Computed values

PBEsol predicts that the La(Y) defect (next to 6 S) in S2 Se1 Y3 (#164) (1 in 12) has a density of states within about 0.4 eV of the Fermi level of 0.474 states/eV per atom.
AM05 gives a (10-10) slab of Nb2 Ru1 (#164) (3.9 Å film) a density of states within about 0.2 eV of the Fermi level of 1.383 states/eV per atom.
r2SCAN+rVV10 gives a (100) slab of Ge2 Ni1 Y1 (#63) (10.1 Å film) (remark: doubtful: it includes the strain energy of another functional's geometry) a surface energy of 1.6 J/m2.
r2SCAN+D3(BJ)-ATM+SOC gives Al1 Mg2 Rh4 Si1 (#123) (remark: doubtful: it includes the strain energy of another functional's geometry) an energy of mixing from MgRh2Si and MgRh2Al in the Fm-3m structure of -37.55 meV/atom.
r2SCAN predicts that the W(Cr) defect (12-fold site) in C6 Cr23 (#225) (1 in 23) has a density of states within about 0.4 eV of the Fermi level of 0.790 states/eV per atom.
r2SCAN+D3(BJ)-ATM predicts that a (110) slab of Pd5 Rh1 (#123) (7.7 Å film) (remark: doubtful) has a density of states within about 0.2 eV of the Fermi level of 1.913 states/eV per atom.
HSEsol gives Cs1 F6 La1 Rb2 (#12) a calculated band gap of 7.5 eV.
r2SCAN+SOC gives the La(Sr) defect in Co1 Ga5 Sr1 (#123) (1 in 4) a density of states within about 0.4 eV of the Fermi level of 0.370 states/eV per atom.
LDA predicts that the Sb(Se) defect in B1 S1 Se1 (#2) (1 in 12) has a net spin moment of the cell of 1 μB and a largest spin moment on one atom of 0.225 μB.
PBEsol gives a neutral Ni interstitial in Y5Ni2Bi (Fmmm) (32-atom cell, from the pure elements) a formation energy of 0.3 eV.
vdW-DF2 gives Al4 Ba1 Ga2 (#65) (remark: doubtful: it includes the strain energy of another functional's geometry) a formation energy of -0.2 eV/atom.
MACE-MPA-0 (machine-learned potential) predicts that the Sn(Bi) defect in Bi1 Cu2 La5 (#140) (1 in 4) has a substitution energy of 0.2 eV.